{"formula": "transition state in the aqueous oxidation of the Ge-H bond of GeH(GeH3)2-H (a cluster model of germanium) by H2O2", "case": "no further explicit waters, etchant at 1 mol/L, one-step oxidation; at this point: Ge-O forms, H-O forms, Ge-H breaks, O-O breaks and H transfer", "xc": "B3LYP-D4/C-PCM", "remark": "a closed shell was kept, though an open one is lower", "length of the Ge–H bond to the leaving group [angstrom]": 1.683, "imaginary-mode frequency ν_i (magnitude) [cm-1]": 869, "internuclear distance of the nascent Ge–O bond [angstrom]": 2.968, "angle between the incoming and leaving groups at the reaction center [°]": 7}
{"formula": "second transition state in the aqueous oxidation of the Ge-H bond of Ge(GeH3)2F-H (a cluster model of germanium) by HO2⁻", "case": "3 further explicit waters, etchant at 1 mol/L, multistep oxidation; at this point: H-O forms, Ge-H breaks, O-O breaks and H transfer", "xc": "B3LYP-D4/C-PCM", "length of the Ge–H bond to the leaving group [angstrom]": 1.698, "imaginary-mode frequency ν_i (magnitude) [cm-1]": 820}
{"formula": "the transition state in the aqueous oxidation of the Ge-H bond of GeH(SiH3)2-H (a cluster model of SiGe) by H2O2", "case": "3 further explicit waters, etchant at 1 mol/L, one-step oxidation; at this point: Ge-O forms, H-O forms, Ge-H breaks, O-O breaks and 4 H transfers", "xc": "B3LYP-D4/C-PCM", "length of the Ge–H bond to the leaving group [angstrom]": 1.677, "imaginary-mode frequency ν_i (magnitude) [cm-1]": 856, "internuclear distance of the nascent Ge–O bond [angstrom]": 2.941, "angle between the incoming and leaving groups at the reaction center [°]": 9}
{"formula": "TS of the silylation GeH₄(g) + SiH₄(g) → GeH₃SiH₃(g) + H₂(g)", "case": "singlet path", "xc": "ωB97X-D3(BJ)", "length of the Ge-H bond being cleaved [angstrom]": 1.89, "order of the breaking germanium-hydrogen bond from Mayer analysis": 0.27, "length of the H-Si bond being cleaved [angstrom]": 1.70, "order of the breaking hydrogen-silicon bond from Mayer analysis": 0.46, "distance between the Ge and Si atoms of the bond being made [angstrom]": 2.68, "Mayer bond order of the developing germanium–silicon bond": 0.52}
{"formula": "intermediate in the aqueous cleavage of the Ge-H bond of Ge(SiH3)2(OH)-H (a cluster model of SiGe) by HF", "case": "3 further explicit waters, etchant at 1 mol/L, associative path; at this point: adduct", "xc": "B3LYP-D4/C-PCM", "length of the Ge–H bond to the leaving group [angstrom]": 1.535, "d(Ge–F) of the new bond [angstrom]": 1.899, "∠(new ligand–central atom–leaving group) [°]": 96}
{"formula": "third transition state in the aqueous cleavage of the Ge-H bond of GeH(GeH3)(OH)-H (a cluster model of germanium) by OH⁻", "case": "3 further explicit waters, etchant at 1 mol/L, associative path; at this point: H transfer", "xc": "B3LYP-D4/C-PCM", "length of the Ge–H bond to the leaving group [angstrom]": 3.353, "imaginary-mode frequency ν_i (magnitude) [cm-1]": 1378}
{"formula": "the transition state in the aqueous oxidation of the Ge-H bond of Ge(GeH3)2(OH)-H (a cluster model of germanium) by peracetic acid", "case": "3 further explicit waters, etchant at 1 mol/L, one-step oxidation; at this point: Ge-O forms, H-O forms, Ge-H breaks and O-O breaks", "xc": "B3LYP-D4/C-PCM", "length of the Ge–H bond to the leaving group [angstrom]": 1.630, "imaginary-mode frequency ν_i (magnitude) [cm-1]": 802, "internuclear distance of the nascent Ge–O bond [angstrom]": 2.979, "angle between the incoming and leaving groups at the reaction center [°]": 14}
{"formula": "transition state in the aqueous oxidation of the Ge-H bond of Ge(GeH3)2(SiH3)-H (a cluster model of SiGe) by peracetic acid", "case": "3 further explicit waters, etchant at 1 mol/L, one-step oxidation; at this point: Ge-O forms, H-O forms, Ge-H breaks and O-O breaks", "xc": "B3LYP-D4/C-PCM", "length of the Ge–H bond to the leaving group [angstrom]": 1.636, "imaginary-mode frequency ν_i (magnitude) [cm-1]": 793, "internuclear distance of the nascent Ge–O bond [angstrom]": 2.991, "angle between the incoming and leaving groups at the reaction center [°]": 11}
{"formula": "gaseous GeH2(py)⁻", "case": "doublet, anion of: dihydrido(pyridine)germanium", "xc": "ωB97X-D3(BJ)", "distance from the germanium centre to a ligand hydrogen atom [angstrom]": 1.609, "Ge–N separation [angstrom]": 1.987, "θ_H-Ge-H [°]": 93, "H–Ge–N valence angle [°]": 94}
{"formula": "the second intermediate in the aqueous cleavage of the Ge-H bond of Ge(SiH3)F2-H (a cluster model of SiGe) by OH⁻", "case": "3 further explicit waters, etchant at 1 mol/L, associative path; at this point: with the bond broken and a new group on the center", "xc": "B3LYP-D4/C-PCM", "length of the Ge–H bond to the leaving group [angstrom]": 3.488, "d(Ge–O) of the new bond [angstrom]": 1.765, "∠(new ligand–central atom–leaving group) [°]": 40}
{"formula": "second transition state in the aqueous oxidation of the Ge-H bond of GeF3-H by H2O2", "case": "3 further explicit waters, etchant at 1 mol/L, multistep oxidation; at this point: H transfer", "xc": "B3LYP-D4/C-PCM", "length of the Ge–H bond to the leaving group [angstrom]": 1.527, "imaginary-mode frequency ν_i (magnitude) [cm-1]": 411}
{"formula": "gaseous GeHMeCl⁺", "case": "singlet, cation of: chlorohydrido(methyl)germanium", "xc": "ωB97X-D3(BJ)", "distance from the germanium centre to a ligand hydrogen atom [angstrom]": 1.520, "Ge–C separation [angstrom]": 1.900, "Ge–Cl separation [angstrom]": 2.054, "C–Ge–Cl valence angle [°]": 119, "C–Ge–H valence angle [°]": 127, "Cl–Ge–H valence angle [°]": 114}
{"formula": "first transition state in the aqueous cleavage of the Ge-H bond of Ge(GeH3)(OH)2-H (a cluster model of germanium) by OH⁻", "case": "3 further explicit waters, etchant at 1 mol/L, associative path; at this point: Ge-O forms", "xc": "B3LYP-D4/C-PCM", "length of the Ge–H bond to the leaving group [angstrom]": 1.536, "imaginary-mode frequency ν_i (magnitude) [cm-1]": 96, "internuclear distance of the nascent Ge–O bond [angstrom]": 2.754, "angle between the incoming and leaving groups at the reaction center [°]": 78}
{"formula": "gaseous GeH2(SMe2)⁺", "case": "doublet, cation of: (dimethyl sulfide)dihydridogermanium", "xc": "ωB97X-D3(BJ)", "distance from the germanium centre to a ligand hydrogen atom [angstrom]": 1.533, "Ge–S separation [angstrom]": 2.307, "θ_H-Ge-H [°]": 117, "H–Ge–S valence angle [°]": 102}
{"formula": "gaseous GeH2F", "case": "name: fluorogermyl radical", "xc": "ωB97X-D3(BJ)", "distance from the germanium centre to a ligand hydrogen atom [angstrom]": 1.546, "Ge–F separation [angstrom]": 1.749, "F–Ge–H valence angle [°]": 105, "θ_H-Ge-H [°]": 113}
{"formula": "third transition state in the aqueous cleavage of the Ge-H bond of Ge(GeH3)2F-H (a cluster model of germanium) by OH⁻", "case": "3 further explicit waters, etchant at 1 mol/L, associative path; at this point: H transfer", "xc": "B3LYP-D4/C-PCM", "length of the Ge–H bond to the leaving group [angstrom]": 3.427, "imaginary-mode frequency ν_i (magnitude) [cm-1]": 1044}